Relaxed structures from a DFT study of these cases:
- a 2-atom Al cluster on bare RuO2(110)
- a single Al adatom on bare RuO2(110)
- a 3-atom Al cluster on bare RuO2(110)
- a 4-atom Al cluster on bare RuO2(110)
- a 5-atom Al cluster on bare RuO2(110)
- a 6-atom Al cluster on bare RuO2(110)

They can include metastable forms and reference structures, such as a clean host or a free molecule. Learned potentials proposed many of the starting structures, and made any amorphous part.

A slab (Al2O72Ru36, net moment 7.3 μB), relaxed in RPBE with the first 36 atoms held:
110
Lattice="11.253 0 0 -4.1649 10.4539 0 0 0 27.3" pbc="T T F"
O 0 0 2
O 8.684 1.742 2
O 6.114 3.484 2
O 3.544 5.227 2
O 0.975 6.969 2
O -1.595 8.711 2
O 2.367 0.725 3.229
Ru 4.342 0.871 3.229
Ru 9.968 0.871 3.229
O 6.316 1.017 3.229
O -0.202 2.467 3.229
Ru 1.772 2.613 3.229
Ru 7.399 2.613 3.229
O 3.747 2.759 3.229
O 8.481 4.21 3.229
Ru -0.797 4.356 3.229
Ru 4.829 4.356 3.229
O 1.177 4.502 3.229
O 5.912 5.952 3.229
Ru 2.259 6.098 3.229
Ru 7.886 6.098 3.229
O -1.393 6.244 3.229
O 3.342 7.694 3.229
Ru -0.31 7.84 3.229
Ru 5.316 7.84 3.229
O 7.291 7.986 3.229
O 0.772 9.437 3.229
Ru -2.88 9.582 3.229
Ru 2.747 9.582 3.229
O 4.721 9.728 3.229
O 0 0 4.457
O 8.684 1.742 4.457
O 6.114 3.484 4.457
O 3.544 5.227 4.457
O 0.975 6.969 4.457
O -1.595 8.711 4.457
O 4.341 0.867 5.145
O 1.768 2.611 5.145
O -0.797 4.356 5.146
O 7.89 6.1 5.145
O 5.316 7.844 5.145
O 2.747 9.582 5.146
O 1.971 0.14 6.445
O 6.71 1.601 6.439
Ru 3.057 1.742 6.387
O 4.142 3.343 6.432
Ru 0.484 3.482 6.393
O 8.084 3.628 6.439
O 1.574 5.083 6.439
Ru -2.079 5.229 6.393
O 5.516 5.368 6.431
Ru 6.601 6.969 6.387
O 2.948 7.11 6.44
O 7.687 8.571 6.445
Ru 4.033 8.716 6.393
Ru 1.461 10.449 6.393
Ru 0.001 -0.001 6.482
Ru 8.677 1.747 6.488
O -0.605 1.881 6.46
Ru 6.115 3.483 6.455
Ru 3.543 5.228 6.455
O -0.989 6.83 6.46
Ru 0.981 6.964 6.488
Ru -1.595 8.712 6.482
O 0.377 8.845 6.46
O 5.116 10.32 6.46
O 7.886 6.099 7.65
O 4.341 0.87 7.65
O 1.772 2.612 7.65
O -0.797 4.356 7.659
O 5.317 7.841 7.65
O 2.747 9.582 7.659
O 6.12 3.48 8.415
O 3.539 5.231 8.415
O 8.66 1.758 8.487
O 0.998 6.953 8.487
O -1.598 8.713 8.451
O -4.162 10.452 8.451
Ru 4.34 0.868 9.544
Ru 1.77 2.61 9.544
Ru 7.888 6.1 9.544
Ru 5.318 7.843 9.544
Ru -0.798 4.356 9.559
Ru 4.83 4.356 9.642
Ru 2.747 9.582 9.559
O 2.385 0.752 9.749
O 6.292 1.005 9.742
O -0.188 2.487 9.731
O 3.74 2.749 9.671
O 8.483 4.236 9.742
O 1.175 4.475 9.742
O 5.918 5.962 9.67
O -1.407 6.223 9.732
O 3.366 7.706 9.742
O 7.273 7.959 9.749
O 0.786 9.457 9.731
O 4.707 9.708 9.731
Ru 9.97 0.87 9.789
Ru 7.382 2.625 9.8
Ru 2.276 6.086 9.8
Ru -0.312 7.842 9.789
Ru -2.88 9.582 9.832
O 8.675 1.747 10.892
O 0.983 6.963 10.892
O -1.601 8.716 10.953
O -4.158 10.449 10.952
O 6.013 3.552 11.197
O 3.645 5.158 11.197
Al 4.825 4.35 12.273
Al 4.794 4.338 15.081

A slab (Al3O72Ru36, net moment 2.2 μB), relaxed in PBEsol with the first 36 atoms held:
111
Lattice="11.253 0 0 -4.1649 10.4539 0 0 0 27.3" pbc="T T F"
O 0 0 2
O 8.684 1.742 2
O 6.114 3.484 2
O 3.544 5.227 2
O 0.975 6.969 2
O -1.595 8.711 2
O 2.367 0.725 3.229
Ru 4.342 0.871 3.229
Ru 9.968 0.871 3.229
O 6.316 1.017 3.229
O -0.202 2.467 3.229
Ru 1.772 2.613 3.229
Ru 7.399 2.613 3.229
O 3.747 2.759 3.229
O 8.481 4.21 3.229
Ru -0.797 4.356 3.229
Ru 4.829 4.356 3.229
O 1.177 4.502 3.229
O 5.912 5.952 3.229
Ru 2.259 6.098 3.229
Ru 7.886 6.098 3.229
O -1.393 6.244 3.229
O 3.342 7.694 3.229
Ru -0.31 7.84 3.229
Ru 5.316 7.84 3.229
O 7.291 7.986 3.229
O 0.772 9.437 3.229
Ru -2.88 9.582 3.229
Ru 2.747 9.582 3.229
O 4.721 9.728 3.229
O 0 0 4.457
O 8.684 1.742 4.457
O 6.114 3.484 4.457
O 3.544 5.227 4.457
O 0.975 6.969 4.457
O -1.595 8.711 4.457
O 4.355 0.869 5.114
O 1.778 2.613 5.106
O -0.794 4.376 5.107
O 7.893 6.12 5.111
O 5.326 7.863 5.114
O 2.759 9.595 5.116
Ru 5.632 0.002 6.338
Ru 3.064 1.737 6.323
Ru 0.495 3.489 6.307
O 8.095 3.641 6.347
Ru -2.076 5.247 6.315
O 5.527 5.377 6.346
Ru 6.606 6.986 6.326
O 2.958 7.122 6.339
Ru 4.039 8.726 6.33
Ru 0.004 0.016 6.405
O 1.972 0.142 6.362
O 6.716 1.615 6.398
Ru 8.685 1.764 6.411
O -0.597 1.894 6.375
O 4.155 3.352 6.379
Ru 6.126 3.494 6.374
O 1.592 5.091 6.377
Ru 3.557 5.237 6.369
O -0.978 6.845 6.396
Ru 0.996 6.977 6.393
O 7.696 8.591 6.396
Ru -1.586 8.724 6.395
O 0.383 8.853 6.373
O 5.121 10.337 6.413
O 4.322 0.839 7.533
O 1.773 2.602 7.503
O -0.799 4.371 7.522
O 7.885 6.121 7.546
O 5.33 7.849 7.554
O 2.752 9.575 7.57
O 0.036 0.076 8.345
O 6.207 3.561 8.288
O 3.611 5.358 8.274
O 1.082 7.007 8.338
O -1.547 8.745 8.328
O 8.695 1.839 8.381
O 3.801 2.896 9.314
Ru 1.762 2.785 9.42
Ru -0.818 4.44 9.393
Ru 4.946 4.519 9.444
Ru 7.916 6.176 9.425
Ru 5.37 7.938 9.429
Ru 2.87 9.628 9.443
Ru 4.454 0.997 9.457
O 6.377 1.026 9.543
O 1.144 4.595 9.504
O -1.393 6.287 9.491
Ru -0.257 7.793 9.535
O 7.328 8.045 9.53
Ru -2.86 9.607 9.542
O 2.413 0.82 9.566
Ru 10.012 0.996 9.624
O -0.189 2.607 9.57
Ru 7.384 2.663 9.634
Ru 2.323 6.121 9.606
O 5.986 6.086 9.607
O 4.802 9.807 9.57
O 8.474 4.309 9.658
O 3.439 7.742 9.685
O 0.875 9.47 9.839
O 8.688 1.806 10.698
O 1.009 6.968 10.676
O 0.2 0.27 10.923
O 5.716 3.355 10.913
O 3.549 4.986 10.854
O -1.493 8.748 10.876
Al 3.847 3.188 11.159
Al 1.681 1.217 11.281
Al -0.248 9.926 11.274

A slab (Al3O72Ru36, net moment 2 μB), relaxed in PBEsol with the first 36 atoms held:
111
Lattice="11.253 0 0 -4.1649 10.4539 0 0 0 27.3" pbc="T T F"
O 0 0 2
O 8.684 1.742 2
O 6.114 3.484 2
O 3.544 5.227 2
O 0.975 6.969 2
O -1.595 8.711 2
O 2.367 0.725 3.229
Ru 4.342 0.871 3.229
Ru 9.968 0.871 3.229
O 6.316 1.017 3.229
O -0.202 2.467 3.229
Ru 1.772 2.613 3.229
Ru 7.399 2.613 3.229
O 3.747 2.759 3.229
O 8.481 4.21 3.229
Ru -0.797 4.356 3.229
Ru 4.829 4.356 3.229
O 1.177 4.502 3.229
O 5.912 5.952 3.229
Ru 2.259 6.098 3.229
Ru 7.886 6.098 3.229
O -1.393 6.244 3.229
O 3.342 7.694 3.229
Ru -0.31 7.84 3.229
Ru 5.316 7.84 3.229
O 7.291 7.986 3.229
O 0.772 9.437 3.229
Ru -2.88 9.582 3.229
Ru 2.747 9.582 3.229
O 4.721 9.728 3.229
O 0 0 4.457
O 8.684 1.742 4.457
O 6.114 3.484 4.457
O 3.544 5.227 4.457
O 0.975 6.969 4.457
O -1.595 8.711 4.457
O 4.35 0.88 5.108
O 1.775 2.618 5.107
O -0.805 4.363 5.114
O 7.881 6.1 5.121
O 5.331 7.843 5.118
O 2.762 9.589 5.11
Ru 5.636 0.002 6.315
Ru 3.062 1.751 6.315
Ru 0.482 3.487 6.313
Ru 9.153 5.242 6.344
O 2.954 7.114 6.347
Ru 4.047 8.713 6.323
Ru 0.012 -0.001 6.401
O 1.976 0.144 6.355
O 6.718 1.612 6.385
Ru 8.686 1.748 6.4
O -0.598 1.88 6.381
O 4.147 3.357 6.392
Ru 6.117 3.494 6.399
O 8.08 3.629 6.384
O 1.574 5.09 6.359
Ru 3.541 5.237 6.395
O 5.512 5.37 6.386
O -0.993 6.836 6.378
Ru 0.985 6.966 6.362
Ru 6.615 6.96 6.356
O 7.699 8.572 6.389
Ru -1.588 8.715 6.378
O 0.384 8.851 6.355
O 5.132 10.32 6.396
O 4.347 0.871 7.526
O 1.776 2.616 7.53
O -0.795 4.369 7.527
O 2.755 9.588 7.533
O 7.877 6.1 7.595
O 5.318 7.825 7.563
O 0.032 -0.001 8.344
O 8.711 1.76 8.334
O 6.122 3.525 8.33
O 1.035 6.985 8.265
O -1.59 8.754 8.293
O 3.499 5.278 8.35
Ru 4.365 0.892 9.397
Ru 1.777 2.597 9.404
Ru -0.758 4.335 9.392
Ru 5.314 7.891 9.437
Ru -0.19 7.954 9.415
Ru 2.79 9.632 9.402
O 6.32 1.048 9.528
O -0.17 2.489 9.549
O 3.716 2.722 9.501
Ru 4.733 4.306 9.539
O 0.847 9.519 9.501
O 4.74 9.733 9.536
O 2.413 0.732 9.579
Ru 9.995 0.884 9.609
Ru 7.433 2.633 9.592
O 8.551 4.235 9.614
O 1.179 4.474 9.556
Ru 2.229 6.126 9.629
Ru 7.963 6.136 9.624
O -1.304 6.268 9.629
O 3.339 7.757 9.634
O 7.278 7.978 9.631
Ru -2.868 9.573 9.604
O 5.882 5.986 9.84
O 0.021 0.012 10.695
O 8.705 1.743 10.691
O 3.494 5.196 10.679
O -1.511 8.588 10.832
O 6.095 3.5 10.92
O 0.8 6.949 10.936
Al 6.482 5.143 11.354
Al -0.958 6.944 11.422
Al 8.319 6.093 12.743

A slab (Al3O72Ru36, net moment 2.6 μB), relaxed in PBEsol with the first 36 atoms held:
111
Lattice="11.253 0 0 -4.1649 10.4539 0 0 0 27.3" pbc="T T F"
O 0 0 2
O 8.684 1.742 2
O 6.114 3.484 2
O 3.544 5.227 2
O 0.975 6.969 2
O -1.595 8.711 2
O 2.367 0.725 3.229
Ru 4.342 0.871 3.229
Ru 9.968 0.871 3.229
O 6.316 1.017 3.229
O -0.202 2.467 3.229
Ru 1.772 2.613 3.229
Ru 7.399 2.613 3.229
O 3.747 2.759 3.229
O 8.481 4.21 3.229
Ru -0.797 4.356 3.229
Ru 4.829 4.356 3.229
O 1.177 4.502 3.229
O 5.912 5.952 3.229
Ru 2.259 6.098 3.229
Ru 7.886 6.098 3.229
O -1.393 6.244 3.229
O 3.342 7.694 3.229
Ru -0.31 7.84 3.229
Ru 5.316 7.84 3.229
O 7.291 7.986 3.229
O 0.772 9.437 3.229
Ru -2.88 9.582 3.229
Ru 2.747 9.582 3.229
O 4.721 9.728 3.229
O 0 0 4.457
O 8.684 1.742 4.457
O 6.114 3.484 4.457
O 3.544 5.227 4.457
O 0.975 6.969 4.457
O -1.595 8.711 4.457
O 4.321 0.85 5.113
O 1.763 2.594 5.116
O -0.793 4.343 5.113
O 7.886 6.09 5.104
O 5.297 7.827 5.106
O 2.727 9.564 5.11
O 6.706 1.584 6.343
Ru 3.045 1.727 6.33
O 4.135 3.325 6.333
Ru 0.485 3.477 6.336
Ru -2.077 5.221 6.321
Ru 6.597 6.957 6.305
Ru 4.013 8.696 6.314
O 5.104 10.295 6.342
Ru 1.446 10.44 6.325
O 1.948 0.125 6.415
Ru 8.677 1.724 6.375
O -0.613 1.871 6.398
Ru 6.108 3.466 6.37
O 8.08 3.608 6.38
O 1.573 5.076 6.369
Ru 3.543 5.2 6.394
O 5.516 5.343 6.378
O -0.999 6.825 6.361
Ru 0.964 6.953 6.399
O 2.935 7.083 6.398
O 7.676 8.562 6.371
Ru -1.611 8.699 6.409
O 0.358 8.833 6.399
Ru 7.066 10.441 6.414
O -0.777 4.387 7.529
O 7.896 6.102 7.502
O 5.299 7.831 7.52
O 2.723 9.573 7.543
O 4.338 0.852 7.552
O 1.78 2.611 7.569
O 8.642 1.619 8.287
O 6.012 3.365 8.273
O 3.543 5.104 8.338
O 0.959 6.902 8.33
O -1.659 8.643 8.346
O 6.994 10.399 8.38
O 8.369 4.097 9.304
Ru 4.27 0.776 9.429
Ru 7.286 2.435 9.445
Ru 1.768 2.479 9.441
Ru -0.882 4.188 9.45
Ru 7.724 6.035 9.423
Ru 5.23 7.817 9.392
Ru 2.681 9.516 9.424
O -0.194 2.396 9.531
O 5.814 5.938 9.498
Ru 2.324 6.059 9.537
O 3.302 7.671 9.479
Ru -0.328 7.808 9.543
O 0.728 9.372 9.516
O 2.322 0.621 9.556
O 6.218 0.889 9.606
Ru 9.908 0.856 9.632
Ru 4.829 4.279 9.605
O -1.464 6.157 9.572
O 7.165 7.916 9.572
Ru -2.985 9.496 9.622
O 3.73 2.641 9.683
O 4.621 9.685 9.657
O 1.175 4.389 9.859
O 3.567 5.196 10.671
O 7.028 10.427 10.697
O 8.654 2.165 10.915
O 6.33 3.562 10.853
O 0.991 6.866 10.874
O -1.78 8.432 10.918
Al 8.105 3.96 11.15
Al 0.302 5.297 11.257
Al -2.113 6.712 11.285

A slab (Al3O72Ru36, net moment 2.7 μB), relaxed in PBEsol with the first 36 atoms held:
111
Lattice="11.253 0 0 -4.1649 10.4539 0 0 0 27.3" pbc="T T F"
O 0 0 2
O 8.684 1.742 2
O 6.114 3.484 2
O 3.544 5.227 2
O 0.975 6.969 2
O -1.595 8.711 2
O 2.367 0.725 3.229
Ru 4.342 0.871 3.229
Ru 9.968 0.871 3.229
O 6.316 1.017 3.229
O -0.202 2.467 3.229
Ru 1.772 2.613 3.229
Ru 7.399 2.613 3.229
O 3.747 2.759 3.229
O 8.481 4.21 3.229
Ru -0.797 4.356 3.229
Ru 4.829 4.356 3.229
O 1.177 4.502 3.229
O 5.912 5.952 3.229
Ru 2.259 6.098 3.229
Ru 7.886 6.098 3.229
O -1.393 6.244 3.229
O 3.342 7.694 3.229
Ru -0.31 7.84 3.229
Ru 5.316 7.84 3.229
O 7.291 7.986 3.229
O 0.772 9.437 3.229
Ru -2.88 9.582 3.229
Ru 2.747 9.582 3.229
O 4.721 9.728 3.229
O 0 0 4.457
O 8.684 1.742 4.457
O 6.114 3.484 4.457
O 3.544 5.227 4.457
O 0.975 6.969 4.457
O -1.595 8.711 4.457
O 4.353 0.888 5.111
O 1.786 2.634 5.11
O -0.783 4.377 5.11
O 7.898 6.114 5.111
O 5.319 7.842 5.111
O 2.747 9.585 5.111
O 1.979 0.157 6.334
Ru 3.068 1.759 6.316
O -0.591 1.894 6.341
Ru 0.497 3.498 6.323
O 8.098 3.639 6.335
Ru -2.071 5.243 6.317
Ru 6.595 6.973 6.323
Ru 4.03 8.708 6.328
Ru 1.468 10.45 6.323
Ru 0.007 0.011 6.369
O 6.731 1.603 6.386
Ru 8.692 1.752 6.37
O 4.164 3.358 6.405
Ru 6.137 3.489 6.405
O 1.586 5.104 6.401
Ru 3.554 5.237 6.407
O 5.522 5.368 6.374
O -0.991 6.853 6.406
Ru 0.981 6.982 6.407
O 2.946 7.11 6.361
O 7.682 8.587 6.386
Ru -1.599 8.734 6.405
O 0.374 8.858 6.374
O 5.124 10.322 6.379
O 4.345 0.887 7.534
O 1.775 2.636 7.541
O -0.777 4.367 7.541
O 7.9 6.106 7.535
O 5.274 7.819 7.533
O 2.743 9.536 7.533
O 0.094 0.084 8.273
O 8.728 1.86 8.274
O 3.598 5.288 8.344
O 1.012 7.041 8.344
O 6.226 3.527 8.354
O -1.596 8.831 8.355
O 4.799 9.843 9.313
Ru 4.327 0.977 9.403
Ru 10.085 1.042 9.437
Ru 1.832 2.697 9.419
Ru -0.742 4.442 9.419
Ru 7.99 6.123 9.403
O 6.292 1.088 9.534
O 3.782 2.851 9.541
O 1.21 4.55 9.494
O -1.321 6.311 9.542
Ru 5.465 7.912 9.48
O 7.366 7.99 9.535
Ru 2.758 9.747 9.48
O -0.113 2.599 9.577
Ru 7.468 2.621 9.62
Ru 4.936 4.401 9.58
O 6.043 6.004 9.588
Ru 2.265 6.106 9.555
Ru -0.307 7.957 9.58
Ru -2.899 9.65 9.621
O 0.772 9.578 9.588
O 2.367 0.835 9.668
O 8.583 4.25 9.667
O 3.391 7.766 9.751
O 6.175 3.496 10.673
O -1.607 8.772 10.673
O 8.714 1.437 10.865
O 3.712 5.338 10.884
O 1.017 7.167 10.884
O 6.793 10.368 10.867
Al 4.944 10.059 11.14
Al 4.338 6.916 11.394
Al 2.252 8.332 11.394

A slab (Al3O72Ru36, net moment 2.6 μB), relaxed in PBEsol with the first 36 atoms held:
111
Lattice="11.253 0 0 -4.1649 10.4539 0 0 0 27.3" pbc="T T F"
O 0 0 2
O 8.684 1.742 2
O 6.114 3.484 2
O 3.544 5.227 2
O 0.975 6.969 2
O -1.595 8.711 2
O 2.367 0.725 3.229
Ru 4.342 0.871 3.229
Ru 9.968 0.871 3.229
O 6.316 1.017 3.229
O -0.202 2.467 3.229
Ru 1.772 2.613 3.229
Ru 7.399 2.613 3.229
O 3.747 2.759 3.229
O 8.481 4.21 3.229
Ru -0.797 4.356 3.229
Ru 4.829 4.356 3.229
O 1.177 4.502 3.229
O 5.912 5.952 3.229
Ru 2.259 6.098 3.229
Ru 7.886 6.098 3.229
O -1.393 6.244 3.229
O 3.342 7.694 3.229
Ru -0.31 7.84 3.229
Ru 5.316 7.84 3.229
O 7.291 7.986 3.229
O 0.772 9.437 3.229
Ru -2.88 9.582 3.229
Ru 2.747 9.582 3.229
O 4.721 9.728 3.229
O 0 0 4.457
O 8.684 1.742 4.457
O 6.114 3.484 4.457
O 3.544 5.227 4.457
O 0.975 6.969 4.457
O -1.595 8.711 4.457
O 4.352 0.866 5.113
O 1.776 2.617 5.106
O -0.792 4.367 5.107
O 7.887 6.116 5.109
O 5.314 7.856 5.118
O 2.751 9.578 5.119
Ru 3.061 1.738 6.311
Ru 0.495 3.493 6.313
Ru -2.083 5.237 6.313
O 5.516 5.378 6.344
Ru 6.597 6.985 6.321
Ru 1.485 10.443 6.343
Ru -0.004 0.011 6.404
O 1.969 0.14 6.38
O 6.719 1.608 6.376
Ru 8.684 1.752 6.384
O -0.598 1.889 6.356
O 4.147 3.346 6.355
Ru 6.106 3.494 6.361
O 8.08 3.634 6.353
O 1.585 5.095 6.391
Ru 3.556 5.228 6.399
O -0.986 6.839 6.382
Ru 0.984 6.976 6.401
O 2.95 7.109 6.386
O 7.689 8.587 6.394
Ru -1.589 8.717 6.403
Ru 4.018 8.723 6.354
O 0.383 8.849 6.38
O 5.114 10.328 6.389
O 4.354 0.876 7.523
O 1.774 2.619 7.526
O -0.799 4.361 7.522
O 7.889 6.108 7.53
O 5.303 7.839 7.56
O 2.755 9.579 7.592
O 11.241 0.028 8.344
O 8.721 1.767 8.301
O 6.103 3.545 8.258
O 1.01 6.989 8.33
O -1.581 8.743 8.335
O 3.614 5.199 8.351
Ru 4.311 0.899 9.387
Ru 1.759 2.611 9.401
Ru 7.452 2.776 9.417
Ru -0.784 4.383 9.395
Ru 7.921 6.156 9.4
Ru 5.369 7.856 9.433
O 2.379 0.761 9.539
O 8.533 4.31 9.491
O 1.156 4.457 9.491
Ru 2.251 5.987 9.534
O -1.361 6.258 9.522
O 7.292 8.005 9.53
Ru 9.957 0.876 9.6
O 6.304 1.107 9.637
O -0.208 2.51 9.57
O 3.723 2.75 9.554
Ru 4.875 4.335 9.634
O 5.976 5.972 9.632
Ru -0.301 7.88 9.592
O 0.774 9.511 9.616
Ru -2.874 9.611 9.611
Ru 2.756 9.665 9.64
O 4.723 9.709 9.635
O 3.387 7.678 9.823
O 0.008 0.027 10.696
O 3.537 5.163 10.674
O -1.601 8.731 10.691
O 8.538 1.782 10.817
O 6.16 3.316 10.95
O 1.002 6.958 10.912
Al 6.809 1.674 11.418
Al 2.405 7.891 11.357
Al 2.657 9.961 12.684

A slab (Al3O72Ru36, net moment 2.6 μB), relaxed in PBEsol with the first 36 atoms held:
111
Lattice="11.253 0 0 -4.1649 10.4539 0 0 0 27.3" pbc="T T F"
O 0 0 2
O 8.684 1.742 2
O 6.114 3.484 2
O 3.544 5.227 2
O 0.975 6.969 2
O -1.595 8.711 2
O 2.367 0.725 3.229
Ru 4.342 0.871 3.229
Ru 9.968 0.871 3.229
O 6.316 1.017 3.229
O -0.202 2.467 3.229
Ru 1.772 2.613 3.229
Ru 7.399 2.613 3.229
O 3.747 2.759 3.229
O 8.481 4.21 3.229
Ru -0.797 4.356 3.229
Ru 4.829 4.356 3.229
O 1.177 4.502 3.229
O 5.912 5.952 3.229
Ru 2.259 6.098 3.229
Ru 7.886 6.098 3.229
O -1.393 6.244 3.229
O 3.342 7.694 3.229
Ru -0.31 7.84 3.229
Ru 5.316 7.84 3.229
O 7.291 7.986 3.229
O 0.772 9.437 3.229
Ru -2.88 9.582 3.229
Ru 2.747 9.582 3.229
O 4.721 9.728 3.229
O 0 0 4.457
O 8.684 1.742 4.457
O 6.114 3.484 4.457
O 3.544 5.227 4.457
O 0.975 6.969 4.457
O -1.595 8.711 4.457
O 4.35 0.879 5.107
O 1.774 2.617 5.106
O -0.806 4.362 5.113
O 7.88 6.1 5.118
O 5.331 7.844 5.117
O 2.763 9.589 5.109
Ru 5.636 0.002 6.312
Ru 3.062 1.751 6.312
Ru 0.482 3.485 6.31
Ru 9.152 5.243 6.341
O 2.954 7.113 6.346
Ru 4.046 8.713 6.321
Ru 0.011 -0.001 6.404
O 1.976 0.142 6.356
O 6.718 1.613 6.383
Ru 8.686 1.748 6.404
O -0.599 1.88 6.381
O 4.147 3.357 6.391
Ru 6.116 3.494 6.402
O 8.079 3.63 6.381
O 1.574 5.089 6.356
Ru 3.541 5.237 6.401
O 5.512 5.37 6.386
O -0.993 6.836 6.377
Ru 0.985 6.964 6.363
Ru 6.615 6.96 6.352
O 7.702 8.572 6.389
Ru -1.586 8.714 6.384
O 0.386 8.85 6.354
O 5.132 10.32 6.395
O 4.347 0.871 7.521
O 1.777 2.615 7.526
O -0.797 4.368 7.521
O 2.754 9.587 7.53
O 7.877 6.102 7.59
O 5.319 7.826 7.559
O 8.707 1.765 8.336
O 6.119 3.525 8.331
O 1.035 6.98 8.26
O -1.587 8.756 8.301
O -4.134 10.452 8.345
O 3.497 5.279 8.352
Ru 4.362 0.892 9.393
Ru 1.776 2.599 9.4
Ru -0.759 4.337 9.385
Ru -0.183 7.949 9.417
Ru 5.312 7.893 9.433
Ru 2.786 9.635 9.401
O 6.319 1.05 9.523
O -0.172 2.491 9.539
O 3.714 2.722 9.491
Ru 4.732 4.305 9.539
O 0.844 9.52 9.492
O 4.737 9.733 9.53
O 2.409 0.735 9.571
Ru 9.992 0.886 9.611
Ru 7.431 2.636 9.593
O 8.55 4.237 9.611
O 1.178 4.473 9.55
Ru 2.224 6.129 9.632
Ru 7.962 6.138 9.625
O -1.305 6.268 9.62
O 3.338 7.76 9.63
O 7.273 7.981 9.629
Ru -2.872 9.573 9.601
O 5.88 5.986 9.83
O 0.021 0.015 10.696
O 8.703 1.744 10.691
O 3.484 5.189 10.671
O -1.509 8.586 10.817
O 6.094 3.506 10.92
O 0.794 6.942 10.944
Al 6.478 5.15 11.351
Al -0.972 6.936 11.414
Al 8.301 6.114 12.741

A slab (Al3O72Ru36, net moment 2.4 μB), relaxed in PBEsol with the first 36 atoms held:
111
Lattice="11.253 0 0 -4.1649 10.4539 0 0 0 27.3" pbc="T T F"
O 0 0 2
O 8.684 1.742 2
O 6.114 3.484 2
O 3.544 5.227 2
O 0.975 6.969 2
O -1.595 8.711 2
O 2.367 0.725 3.229
Ru 4.342 0.871 3.229
Ru 9.968 0.871 3.229
O 6.316 1.017 3.229
O -0.202 2.467 3.229
Ru 1.772 2.613 3.229
Ru 7.399 2.613 3.229
O 3.747 2.759 3.229
O 8.481 4.21 3.229
Ru -0.797 4.356 3.229
Ru 4.829 4.356 3.229
O 1.177 4.502 3.229
O 5.912 5.952 3.229
Ru 2.259 6.098 3.229
Ru 7.886 6.098 3.229
O -1.393 6.244 3.229
O 3.342 7.694 3.229
Ru -0.31 7.84 3.229
Ru 5.316 7.84 3.229
O 7.291 7.986 3.229
O 0.772 9.437 3.229
Ru -2.88 9.582 3.229
Ru 2.747 9.582 3.229
O 4.721 9.728 3.229
O 0 0 4.457
O 8.684 1.742 4.457
O 6.114 3.484 4.457
O 3.544 5.227 4.457
O 0.975 6.969 4.457
O -1.595 8.711 4.457
O 4.329 0.875 5.114
O 1.763 2.605 5.118
O -0.805 4.333 5.124
O 7.894 6.094 5.116
O 5.315 7.838 5.108
O 2.748 9.586 5.107
Ru 3.052 1.75 6.337
Ru 0.474 3.461 6.35
Ru -2.078 5.222 6.347
Ru 6.607 6.966 6.318
O 7.697 8.561 6.329
Ru 4.037 8.715 6.316
Ru 1.454 10.451 6.32
O 1.973 0.136 6.364
O 6.709 1.615 6.381
Ru 8.68 1.747 6.394
O -0.6 1.859 6.389
O 4.134 3.361 6.387
Ru 6.105 3.496 6.396
O 8.076 3.625 6.38
O 1.565 5.08 6.383
Ru 3.533 5.236 6.397
O 5.504 5.374 6.365
O -0.988 6.819 6.372
Ru 0.976 6.967 6.411
O 2.942 7.114 6.356
Ru -1.593 8.703 6.357
O 0.367 8.847 6.381
O 5.119 10.32 6.366
Ru -4.158 10.436 6.38
O 4.361 0.886 7.547
O 5.341 7.867 7.526
O 2.75 9.592 7.52
O 1.75 2.595 7.585
O -0.801 4.312 7.565
O 7.879 6.122 7.557
O 8.695 1.829 8.318
O 6.099 3.576 8.321
O 3.535 5.298 8.32
O 1.027 6.978 8.302
O -1.685 8.655 8.307
O 7.062 10.326 8.314
Ru 4.394 1.005 9.406
Ru 7.784 6.46 9.434
Ru 5.507 7.902 9.405
Ru -3.204 8.934 9.432
Ru 2.763 9.615 9.383
Ru 9.94 0.811 9.469
O 6.349 1.069 9.485
Ru 1.838 2.692 9.459
O 3.756 2.856 9.504
Ru -0.867 4.546 9.48
O 0.779 9.559 9.534
O 4.712 9.71 9.454
O -0.177 2.471 9.617
Ru 7.404 2.755 9.561
Ru 4.816 4.446 9.606
O 8.445 4.419 9.643
O 1.141 4.524 9.568
Ru 2.254 6.179 9.627
O -1.48 6.356 9.631
O 3.376 7.783 9.611
Ru -0.393 7.981 9.649
O 5.922 6.066 9.686
O 2.596 0.767 10.251
O 6.092 3.529 10.661
O 3.51 5.277 10.718
O 0.928 7.031 10.668
O 6.945 10.158 10.739
O 8.746 1.902 10.803
Al -1.499 9.62 11.192
Al -1.022 2.756 11.253
Al 0.599 0.525 12.106
O -0.059 2.044 12.483
O -2.235 10.083 12.678
